Compound & Symmetry & System & Functional & Remark & Result \\
\hline
monoclinic Ga₂O₃ & - & Ca–Be defect pair (CaGa–BeGa), lowest-energy configuration for each charge state & HSE06 & the pair may not be bound; the supercell may bias an open shell's anisotropy; its two charges lie on unlike sites or axes; not checked against measurements & transition level above the valence band top at a hydrostatic volume change of -1.5% (-1/-2) 1.860 eV; transition level above the valence band top at a hydrostatic volume change of +1.5% (-1/-2) 1.820 eV; transition level above the valence band top at -2% biaxial strain in the (001) plane (-1/-2) 1.893 eV; transition level above the valence band top at +2% biaxial strain in the (001) plane (-1/-2) 1.680 eV; transition level above the valence band top at -1% strain under uniaxial stress along [100] (-1/-2) 1.843 eV; transition level above the valence band top at +1% strain under uniaxial stress along [100] (-1/-2) 1.833 eV \\
hydroxylated α-Al₂O₃ (0001) facet with bridge-bonded OH at a surface concentration of 15.3/nm² & - & N atom (in a molecule with no bond to the surface; bonded to 2 C and Si; accepting an H bond from O) of intact adsorbed SiMe3(NMe2), at a coverage of 0.73/nm² & PBEsol ΔSCF on r²SCAN+rVV10 geometries & its lab check passed, but had no case like this & core-level N 1s binding energy (from the vacuum level of the adsorbate-free surface, calibrated to one measured line) 403.36 eV \\
monoclinic HfO₂ & - & Lu–Lu defect pair (LuHf–LuHf), total magnetic moment 1 μB for q = +1 and 0 μB for q = 0 & DD-r²SCAN & the host itself traps this carrier about as well & transition level above valence band (+1/0) 0.95 eV; transition level below conduction band (+1/0) 5.63 eV \\
amorphous In-Ga-Zn oxide (In:Ga:Zn = 1:3:2) & - & In atom (bonded to 6 O; 2.98 Å from the defect) at interstitial H (charge -1; as a hydroxyl; nearest metals Zn at 2.3 Å, Zn at 2.4 Å, Ga at 2.6 Å, In at 2.6 Å and In at 3.0 Å) & LAK on r²SCAN geometries & such values missed their lab check, which had only other elements; a learned potential made the glass; metals trap two of the electrons, and in HSE06 such forms are almost never as stable as charge +1 & quadrupole coupling C_Q of ¹¹⁵In -112 MHz \\
beta-Si₃N₄ & #176 & B on the Si site (BSi), defect conc. 1E20/cm³, zero charge, 1 unpaired e⁻, directional avg. & r²SCAN + T-matrix and Boltzmann transport & this method missed its lab check; leaves out scattering by the defect's spin or reorientation; this method makes the pure crystal's conductivity far too high & lattice thermal conductivity at 300 K (with only the defect's mass change) 182 W/(m K); lattice thermal conductivity at 300 K (with only the defect's force-constant change) 145 W/(m K) \\
3C-SiC & #216 & C–B defect pair (CSi–BSi), 3C polytype, charge 0, spin 1/2, about Cs symmetry, nucleus: B with 3 C at 1.64 Å, part of the defect, 2.61 Å from the atom with the most spin & HSE06 & - & quadrupole coupling eQVzz/h of ¹¹B 4.06 MHz; field-gradient asymmetry η 0.01; net spin on the atom (in its Voronoi cell) 0.029 electrons; net p spin on the atom (in its PAW sphere) 0.003 electrons \\
a-InZnO (In:Zn = 2:1) & - & In atom (bonded to 5 O; to 6 O without the defect; 2.08 Å from the defect) at an O vacancy with one H 2.7 Å away (charge -1; as H on metal; the missing O was bonded to 3 In and 1 Zn; the metals nearest to the vacant site are In at 1.5 Å, In at 2.1 Å, Zn at 2.2 Å, In at 2.4 Å and In at 3.7 Å) & r²SCAN & such values missed their lab check, which had only other elements; a learned potential made the glass; it may ionize in a larger cell; metals trap two of the electrons, and in HSE06 such forms are almost never as stable as charge +1 & quadrupole coupling C_Q of ¹¹⁵In 158 MHz; field-gradient asymmetry η 0.53 \\
a-Y₂Si₂O₇ & - & one H2 molecule, deepest energy well in a single cell, centered 2.49 Å from the closest atom of the undisturbed matrix, with a closest contact of 2.18 Å between H and O & r²SCAN+rVV10 & not checked against measurements; a learned potential made the glass & solution energy (from the free gas, negative if bound) -0.09 eV; zero-point correction to the solution energy 0.11 eV \\
non-crystalline In–Ga–Zn oxide with [In]:[Ga]:[Zn] = 1:4:1 & - & Zn atom (bonded to 5 O; 2.91 Å from the defect) at an O vacancy holding one H (charge -1; as H on metal; the missing O was bonded to 2 Ga; nearest metals Ga at 1.9 Å, Ga at 2.3 Å, Zn at 2.6 Å, Ga at 2.9 Å and Zn at 3.0 Å) & r²SCAN & not checked against measurements; a learned potential made the glass; metals trap two of the electrons, and in HSE06 such forms are almost never as stable as charge +1; without the cell's charged background, about 0.2 eV higher per unit of positive charge; with the core hole its sign may differ & initial-state Zn 1s binding-energy shift (relative to its element's mean in the defect-free film) -0.29 eV; initial-state Zn 1s binding-energy shift (relative to the same atom without the defect) 0.26 eV \\
a single Mg adatom at a close-packed step of Ni(100) & - & - & transition-state theory on RPBE & the same calculation in r2SCAN+rVV10 missed its lab check on barriers & rate per path of descending the step by a hop (25 °C) 380 s⁻¹; rate per path of descending the step by a hop (100 °C) 42000 s⁻¹; rate per path of descending the step by a hop (250 °C) 8.8e+06 s⁻¹; rate per path of descending the step by a hop (400 °C) 1.7e+08 s⁻¹ \\
wurtzite BeO & P63mc & Gd on Be's site & r²SCAN with HSE06 band edges & this method missed its lab check & lowest stable charge -3 e \\
amorphous Ga-Zn oxide (Ga:Zn = 1:5) & - & Zn atom (bonded to 3 O; to 4 O without the defect; 2.60 Å from the defect) at an O vacancy (charge +2; the missing O was bonded to 2 Ga and 1 Zn; nearest metals Ga at 2.1 Å, Zn at 2.6 Å, Zn at 3.0 Å, Ga at 3.3 Å and Zn at 3.4 Å) & LAK on r²SCAN geometries & such values missed their lab check; a learned potential made the glass & quadrupole coupling C_Q of ⁶⁷Zn 49.7 MHz \\
α-cristobalite SiO2(101) with 4.9 single silanols per nm² & - & loss peak (mostly the rock of CH3 bonded to N; the higher in wavenumber of 2 such) in the infrared difference spectrum (after less before, reacting groups only, field normal to the surface, 20 cm-1 line width) of the step O-Hf(C5H5)(NMe2)(OH)* + H2O → O-Hf(C5H5)(OH)2* + HNMe2 (earlier: HfCp(NMe2)3 binds at O-H and loses NMe2 as HNMe2, then H2O replaces the grafted group's NMe2 with OH, releasing HNMe2), 1.6 nm² cell & r²SCAN+rVV10 & such values missed their lab check in r2SCAN+rVV10; the product may have lower forms & harmonic wavenumber 1275 cm-1 \\
2H-AlN & - & Ca–C defect pair (CaAl–CN), net charge 0 e & r²SCAN & - & Bader charge of N (mean over 2 atoms 3.5 Å from the defect's centre) -2.39 e; Bader charge of N (mean over 2 atoms 3.6 Å from the defect's centre) -2.31 e; Bader charge of Al (mean over 2 atoms 4.3 Å from the defect's centre) 2.40 e \\
monoclinic (P21/c) Hf0.75Zr0.25O2 with Si on 3.12% of the cation sites & - & stress-free, one quasi-random Hf23Zr8SiO64 cell & HSE06 & - & mean static permittivity (at fixed strain) 17.3; lowest principal static permittivity (at fixed strain) 14.8; middle principal static permittivity (at fixed strain) 17.6; highest principal static permittivity (at fixed strain) 19.7 \\
non-crystalline In–Ga–Zn oxide with [In]:[Ga]:[Zn] = 10:1:1 & - & O atom (of those within 4 Å) whose 1s level changes most at an O vacancy (charge +2) & LAK with a full core hole on r²SCAN geometries & such values missed their lab check; a learned potential made the glass; some sites aren't minima in HSE06; some sites include a lasting rearrangement of the glass & centroid of the O K-edge absorption (over 528 to 548 eV, with 1 eV broadening, calibrated to ZnO's measured peak, mean over the 3 sites where it's bonded to 2 In, 1 Ga and 1 Zn) 538.26 eV; centroid of the O K-edge absorption (over 528 to 548 eV, with 1 eV broadening, calibrated to ZnO's measured peak, mean over the 6 sites where it's bonded to 3 In) 538.42 eV; centroid of the O K-edge absorption (over 528 to 548 eV, with 1 eV broadening, calibrated to ZnO's measured peak, mean over the 8 sites where it's bonded to 3 In and 1 Zn) 538.01 eV; centroid of the O K-edge absorption (over 528 to 548 eV, with 1 eV broadening, calibrated to ZnO's measured peak, mean over the 10 sites where it's bonded to 4 In) 538.10 eV; shift of the onset of the O K-edge absorption (relative to the same atom without the defect, mean over 33 sites) -0.25 eV; shift of the onset of the O K-edge absorption (relative to the same atom without the defect, lowest of 33 sites) -1.20 eV \\
Mo(110), with half a layer of O in threefold hollows (2×1) & - & O atom (in C12H10Co2O6; bonded to C, and to 2 Mo of the surface) of reacted dicobalt hexacarbonyl tert-butylacetylene (rearranged), coverage 0.55 per nm² & r²SCAN ΔSCF on r²SCAN+rVV10 geometries & not checked against measurements; other products may be lower & core-level O 1s binding-energy shift (relative to O bonded to C in gaseous CCTBA, after adding the adsorbate-free surface's work function) -2.91 eV; initial-state part of the O 1s shift (relative to O bonded to C in gaseous CCTBA, after adding the adsorbate-free surface's work function) -0.23 eV; final-state (screening) part of the O 1s shift (relative to O bonded to C in gaseous CCTBA, after adding the adsorbate-free surface's work function) -2.68 eV \\
Ru(0001) surface with a (2×2) overlayer of O in hcp hollows at 0.25 ML coverage & - & gain peak (mostly the C-H stretch of CH3 bonded to N; the higher in wavenumber of 2 such) in the infrared difference spectrum (after less before, reacting groups only, field normal to the surface, 20 cm-1 line width) of the step SiMe3(NMe2) → SiMe3* + NMe2*, cell area 1.0 nm² & r²SCAN+rVV10 & such values missed their lab check in r2SCAN+rVV10; the product may have lower forms & harmonic wavenumber 2981 cm-1 \\
Si–O bond cleavage in SiF₃-OZr(OH)₃ (zirconium silicate cluster model) by H₃PO₄ in aqueous solution & - & with 3 extra explicit water molecules and 1 M etchant, via an associative route & ωB97M-V/SMD//B3LYP-D4 & this method missed its lab check; the change with temperature is unreliable; rough, as its top isn't a saddle; the metal has fewer neighbors than in many solids, so may react far more easily than its film; the metal may hold too few waters; forms with a further bridge, which can be much lower, were left out & Gibbs energy barrier at 80 °C (largest rise from the reactants or any minimum reached first) 55.4 kJ/mol; log10 of the Eyring rate per bond in s⁻¹ (80 °C, 1 mol/L of etchant) 4.7; Gibbs energy barrier at 160 °C (largest rise from the reactants or any minimum reached first) 54.9 kJ/mol; log10 of the Eyring rate per bond in s⁻¹ (160 °C, 1 mol/L of etchant) 6.3 \\
bulk BP (F-43m) in which Si substitutes for 3.12% of the P (N_Si = 1.3×10²¹ cm⁻³) & - & periodically doped with neutral impurities, r2SCAN cell parameters from before doping, excluding SOC & r²SCAN & not checked against measurements & Fermi level below the valence band edge (undoped host with as many holes in rigid bands) 0.357 eV; density of states at the Fermi level (undoped host with as many holes in rigid bands) 5.9e+21 per eV per cm³ \\
zircon-type HfSiO₄ & - & vacancy–F defect pair (VSi–FO), charge -3, atom: F with 2 Hf at 2.02 to 2.21 Å and 2 O at 2.38 to 2.58 Å, part of the defect & r²SCAN & - & Bader charge of F (ground state) -0.73 e \\
clean wurtzite ZnO(10-10) & - & ordered monolayer of the thiol C7H8S (R-SH → RS* + H*, R = benzyl, H* on a surface anion), areal density 2.39 nm⁻², 2-molecule supercell & r²SCAN+rVV10 on rev-vdW-DF2 geometries & not checked against measurements & reaction energy per molecule (from the uncoated surface and the gas, negative if favourable) -2.65 eV \\
surface decomposition of CH₂CH* to C₂H₂* + H* on the Al termination of NiAl(100) & - & - & harmonic transition-state theory on rev-vdW-DF2 & this method missed its lab check on barriers & log10 of the forward rate constant in s⁻¹ (200 °C) 8.1; log10 of the forward rate constant in s⁻¹ (300 °C) 8.9; log10 of the forward rate constant in s⁻¹ (400 °C) 9.5; log10 of the backward rate constant in s⁻¹ (300 °C, per site at unit coverages) 5.3 \\
monoclinic ZrO2 & P21/c & Pb on Zr's site, charge +1, spin 1/2, about C1 symmetry, nucleus: O with 2 Zr at 2.07 to 2.18 Å and 1 Pb at 2.11 Å, 3.03 Å from the atom with the most spin & PBEsol on HSE06 geometries & - & isotropic ¹⁷O hyperfine coupling a -1.09 MHz; axial ¹⁷O hyperfine coupling b (A∥ = a + 2b) -4.28 MHz; quadrupole coupling eQVzz/h of ¹⁷O -4.78 MHz; net spin on the atom (in its Voronoi cell) 0.024 electrons \\